Computed values

Q: What does LC-ωPBE-D3(BJ)/SMD//B3LYP-D4 with no outer waters give for the aqueous conversion of [Hf(H3SiO4)2(OH)4]²⁻ (octahedral, singlet, ligand bound by 2 O, protonated at O ×6) to [Hf(H2SiO4)(H3SiO4)(OH)3]²⁻ (octahedral, singlet, ligand bound by 3 O, protonated at O ×5) (balanced by liquid water; ligand, in any protonation state: silicate) (remark: not checked against measurements)?
A: The standard-state Gibbs free energy change (25 °C) is 14.3 kJ mol⁻¹.

Task: estimate the PBE0-D3(BJ)/SMD//B3LYP-D4 with no outer waters result for the aqueous conversion of [Ti(C6H4O2)2(OH)(H2O)]⁻ (distorted octahedral, singlet, ligand bound by 4 phenolic O) to [Ti(C6H4O2)(C6H5O2)(OH)2(H2O)]⁻ (octahedral, singlet, ligand bound by 3 phenolic O, protonated at phenolic O) (balanced by liquid water; ligand, in any protonation state: catecholate) (remark: not checked against measurements).
Answer: standard-state Gibbs free energy change (25 °C) 13.3 kJ mol⁻¹

Task: estimate the LC-ωPBE-D3(BJ)/SMD//B3LYP-D4 with no outer waters result for the aqueous conversion of [Pb(C2H3O2)2(H2O)] (roughly square pyramidal, singlet, ligand bound by 4 carboxyl O) to [Pb(C2H3O2)2] (pyramidal, with the ion at the apex, singlet, ligand bound by 4 carboxyl O) (balanced by liquid water; ligand, in any protonation state: acetate) (remark: not checked against measurements).
Answer: standard-state Gibbs free energy change (25 °C) -1.3 kJ mol⁻¹

Q: What does r2SCAN-D4/SMD//B3LYP-D4 with no outer waters give for the aqueous conversion of [MoO2(C2HO4)(C2H2O4)(C2O4)]⁻ (distorted octahedral, singlet, ligand bound by 4 carboxyl O, protonated at carboxyl O ×3) to [MoO2(C2HO4)3(H2O)]⁻ (octahedral, singlet, ligand bound by 3 carboxyl O, protonated at carboxyl O ×3) (balanced by liquid water; ligand, in any protonation state: oxalate) (remark: not checked against measurements)?
A: The standard-state Gibbs free energy change (25 °C) is 16.8 kJ mol⁻¹.

Q: What does PBE0-D3(BJ)/SMD//B3LYP-D4 with no outer waters give for the aqueous conversion of [Hg(C2H3O2)2(H2O)2] (distorted seesaw, singlet, ligand bound by 2 carboxyl O) to [Hg(C2H3O2)2] (linear, singlet, ligand bound by 2 carboxyl O) (balanced by liquid water; ligand, in any protonation state: acetate) (remark: not checked against measurements)?
A: The standard-state Gibbs free energy change (25 °C) is -14.0 kJ mol⁻¹.

Q: What does LC-ωPBE-D3(BJ)/SMD//B3LYP-D4 with no outer waters give for the aqueous conversion of [Ge(C2H4O2)(OH)4]²⁻ (octahedral, singlet, ligand bound by 2 alcohol O) to [Ge(C2H5O2)(OH)5]²⁻ (octahedral, singlet, ligand bound by 1 alcohol O, protonated at alcohol O) (balanced by liquid water; ligand, in any protonation state: ethylene glycol) (remark: not checked against measurements)?
A: The standard-state Gibbs free energy change (25 °C) is 28.3 kJ mol⁻¹.

Task: estimate the LC-ωPBE-D3(BJ)/SMD//B3LYP-D4 with no outer waters result for the aqueous conversion of [Zr(C4H3O6)(OH)2(H2O)2]⁻ (distorted pentagonal bipyramidal, singlet, ligand bound by 1 alcohol O, 1 alcohol OH and 1 carboxyl O, protonated at coordinated alcohol O) to [Zr(C4H4O6)(OH)3]⁻ (octahedral, singlet, ligand bound by 1 alcohol OH and 2 carboxyl O, protonated at alcohol O and coordinated alcohol O) (balanced by liquid water; ligand, in any protonation state: L-tartrate) (remark: not checked against measurements).
Answer: standard-state Gibbs free energy change (25 °C) -26.4 kJ mol⁻¹

Q: What does r2SCAN-D4/SMD//B3LYP-D4 with no outer waters give for the aqueous conversion of [CrO3(H3PO4)] (tetrahedral, singlet, ligand bound by 1 phosphoryl O, protonated at phosphoryl O ×3) to [CrO2(H2PO4)(OH)] (tetrahedral, singlet, ligand bound by 1 phosphoryl O, protonated at phosphoryl O ×2) (balanced by liquid water; ligand, in any protonation state: phosphate) (remark: not checked against measurements)?
A: The standard-state Gibbs free energy change (25 °C) is 4.0 kJ mol⁻¹.

Task: estimate the ωB97M-V/SMD//B3LYP-D4 with 12 explicit outer waters and a learned potential's vibrations result for the aqueous conversion of [Hg(C2H4NO2)(OH)] (T-shaped, singlet, ligand bound by 1 amine N and 1 carboxyl O) to [Hg(C2H4NO2)(OH)(H2O)] (seesaw, singlet, ligand bound by 1 amine N and 1 carboxyl O) (balanced by liquid water; ligand, in any protonation state: glycinate) (remark: not checked against measurements; unsure by about 10 kJ/mol).
Answer: standard-state Gibbs free energy change (25 °C) 4.0 kJ mol⁻¹

Task: estimate the LC-ωPBE-D3(BJ)/SMD//B3LYP-D4 with no outer waters result for the aqueous conversion of [Fe(C3H4N2)2(H2O)4]²⁺ (octahedral, quintet, ligand bound by 2 ring N, protonated at ring N ×2) to [Fe(C3H4N2)2(H2O)3]²⁺ (trigonal bipyramidal, quintet, ligand bound by 2 ring N, protonated at ring N ×2) (balanced by liquid water; ligand, in any protonation state: pyrazole) (remark: not checked against measurements).
Answer: standard-state Gibbs free energy change (25 °C) -0.3 kJ mol⁻¹

Task: estimate the LC-ωPBE-D3(BJ)/SMD//B3LYP-D4 with no outer waters result for the aqueous conversion of [Sn(C2H9N2)(OH)(H2O)3]²⁺ (roughly square pyramidal, singlet, ligand bound by 1 amine N, protonated at amine N) to [Sn(C2H8N2)(H2O)2]²⁺ (seesaw, singlet, ligand bound by 2 amine N) (balanced by liquid water; ligand, in any protonation state: ethylenediamine) (remark: not checked against measurements).
Answer: standard-state Gibbs free energy change (25 °C) -26.1 kJ mol⁻¹

Task: estimate the ωB97M-V/SMD//B3LYP-D4 with no outer waters result for the aqueous conversion of [Cd(C6H5O7)(OH)(H2O)]²⁻ (roughly trigonal bipyramidal, singlet, ligand bound by 1 alcohol OH and 2 carboxyl O, protonated at coordinated alcohol O) to [Cd(C6H5O7)(OH)(H2O)2]²⁻ (trigonal bipyramidal, singlet, ligand bound by 1 alcohol OH and 1 carboxyl O, protonated at coordinated alcohol O) (balanced by liquid water; ligand, in any protonation state: citrate) (remark: not checked against measurements).
Answer: standard-state Gibbs free energy change (25 °C) 19.2 kJ mol⁻¹

Q: What does r2SCAN-D4/SMD//B3LYP-D4 with no outer waters give for the aqueous conversion of [Pb(C2H5O7P2)(H2O)3]⁻ (roughly square pyramidal, singlet, ligand bound by 2 phosphoryl O, protonated at alcohol O and phosphoryl O) to [Pb(C2H5O7P2)(H2O)]⁻ (seesaw, singlet, ligand bound by 3 phosphoryl O, protonated at alcohol O and phosphoryl O) (balanced by liquid water; ligand, in any protonation state: 1-hydroxyethane-1,1-diphosphonate) (remark: not checked against measurements)?
A: The standard-state Gibbs free energy change (25 °C) is -20.0 kJ mol⁻¹.

Q: What does r2SCAN-D4/SMD//B3LYP-D4 with no outer waters give for the aqueous conversion of [Ce(C4H4O4)(H2O)8]⁺ (capped square antiprismatic, doublet, ligand bound by 1 carboxyl O) to [Ce(C4H4O4)(H2O)7]⁺ (dodecahedral, doublet, ligand bound by 1 carboxyl O) (balanced by liquid water; ligand, in any protonation state: succinate) (remark: not checked against measurements; Ce's f orbital was held fixed, which can move it by several kJ/mol)?
A: The standard-state Gibbs free energy change (25 °C) is 13.5 kJ mol⁻¹.

Task: estimate the PBE0-D3(BJ)/SMD//B3LYP-D4 with no outer waters result for the aqueous conversion of [Hf(C6H12NO3)(OH)(H2O)2] (capped octahedral, singlet, ligand bound by 3 alcohol O and 1 amine N) to [Hf(C6H12NO3)(OH)(H2O)] (octahedral, singlet, ligand bound by 3 alcohol O and 1 amine N) (balanced by liquid water; ligand, in any protonation state: triethanolamine) (remark: not checked against measurements).
Answer: standard-state Gibbs free energy change (25 °C) -6.2 kJ mol⁻¹

Task: estimate the LC-ωPBE-D3(BJ)/SMD//B3LYP-D4 with no outer waters result for the aqueous conversion of [Mo(C2H4NO2)(OH)3(H2O)] (distorted octahedral, triplet, ligand bound by 1 amine N and 1 carboxyl O) to [MoO(C2H4NO2)(OH)(H2O)] (trigonal bipyramidal, singlet, ligand bound by 1 amine N and 1 carboxyl O) (balanced by liquid water; ligand, in any protonation state: glycinate) (remark: not checked against measurements).
Answer: standard-state Gibbs free energy change (25 °C) 22.1 kJ mol⁻¹

Task: estimate the r2SCAN-D4/SMD//B3LYP-D4 with no outer waters result for the aqueous conversion of [Sn(C6H5O7)(OH)2(H2O)]⁻ (octahedral, singlet, ligand bound by 1 alcohol O and 2 carboxyl O, protonated at carboxyl O) to [Sn(C6H6O7)(OH)3(H2O)]⁻ (octahedral, singlet, ligand bound by 1 alcohol O and 1 carboxyl O, protonated at carboxyl O ×2) (balanced by liquid water; ligand, in any protonation state: citrate) (remark: not checked against measurements).
Answer: standard-state Gibbs free energy change (25 °C) 26.7 kJ mol⁻¹

Task: estimate the LC-ωPBE-D3(BJ)/SMD//B3LYP-D4 with no outer waters result for the aqueous conversion of [Y(C6H5O2)(H2O)6]²⁺ (dodecahedral, singlet, ligand bound by 1 phenolic O and 1 phenolic OH, protonated at coordinated phenolic O) to [Y(C6H5O2)(H2O)5]²⁺ (capped trigonal prismatic, singlet, ligand bound by 1 phenolic O and 1 phenolic OH, protonated at coordinated phenolic O) (balanced by liquid water; ligand, in any protonation state: catecholate) (remark: not checked against measurements).
Answer: standard-state Gibbs free energy change (25 °C) 0.4 kJ mol⁻¹

Task: estimate the ωB97M-V/SMD//B3LYP-D4 with no outer waters result for the aqueous conversion of [Fe(C2H7NO)(OH)(H2O)2]⁺ (distorted trigonal bipyramidal, quintet, ligand bound by 1 alcohol OH and 1 amine N, protonated at coordinated alcohol O) to [Fe(C2H7NO)(OH)(H2O)4]⁺ (octahedral, quintet, ligand bound by 1 amine N, protonated at alcohol O) (balanced by liquid water; ligand, in any protonation state: ethanolamine) (remark: not checked against measurements).
Answer: standard-state Gibbs free energy change (25 °C) 6.3 kJ mol⁻¹

Task: estimate the ωB97M-V/SMD//B3LYP-D4 with no outer waters result for the aqueous conversion of [Nb(C6H4O2)(C6H5O2)(OH)2(H2O)] (distorted octahedral, singlet, ligand bound by 3 phenolic O, protonated at phenolic O) to [Nb(C6H4O2)2(OH)(H2O)2] (pentagonal bipyramidal, singlet, ligand bound by 4 phenolic O) (balanced by liquid water; ligand, in any protonation state: catecholate) (remark: not checked against measurements).
Answer: standard-state Gibbs free energy change (25 °C) 6.8 kJ mol⁻¹

Q: What does LC-ωPBE-D3(BJ)/SMD//B3LYP-D4 with no outer waters give for the aqueous conversion of [Co(C6H8N3O2)(H2O)3]⁺ (octahedral, quartet, ligand bound by 1 amine N, 1 carboxyl O and 1 ring N, protonated at ring N) to [Co(C6H8N3O2)(H2O)2]⁺ (square pyramidal, quartet, ligand bound by 1 amine N, 1 carboxyl O and 1 ring N, protonated at ring N) (balanced by liquid water; ligand, in any protonation state: L-histidinate) (remark: not checked against measurements)?
A: The standard-state Gibbs free energy change (25 °C) is 8.0 kJ mol⁻¹.

Task: estimate the PBE0-D3(BJ)/SMD//B3LYP-D4 with no outer waters result for the aqueous conversion of [Co(C5H7O2)(H2O)4]²⁺ (octahedral, singlet, ligand bound by 2 carbonyl O) to [Co(C5H7O2)(H2O)4]²⁺ (octahedral, quintet, ligand bound by 2 carbonyl O) (ligand, in any protonation state: acetylacetonate) (remark: not checked against measurements).
Answer: standard-state Gibbs free energy change (25 °C) -37.7 kJ mol⁻¹

Q: What does LC-ωPBE-D3(BJ)/SMD//B3LYP-D4 with no outer waters give for the aqueous conversion of [Ni(NH2OH)(OH)(H2O)4]⁺ (octahedral, triplet, ligand bound by 1 amine N, protonated at O on N) to [Ni(NH2OH)(OH)(H2O)4]⁺ (octahedral, triplet, ligand bound by 1 O on N, protonated at amine N) (ligand, in any protonation state: hydroxylamine) (remark: not checked against measurements)?
A: The standard-state Gibbs free energy change (25 °C) is 24.4 kJ mol⁻¹.

Q: What does ωB97M-V/SMD//B3LYP-D4 with 12 explicit outer waters and a learned potential's vibrations give for the aqueous conversion of [Ge(H3SiO4)2(OH)3(H2O)]⁻ (octahedral, singlet, ligand bound by 2 O, protonated at O ×6) to [Ge(H3SiO4)2(OH)3]⁻ (trigonal bipyramidal, singlet, ligand bound by 2 O, protonated at O ×6) (balanced by liquid water; ligand, in any protonation state: silicate) (remark: not checked against measurements; unsure by about 10 kJ/mol)?
A: The standard-state Gibbs free energy change (25 °C) is 8.0 kJ mol⁻¹.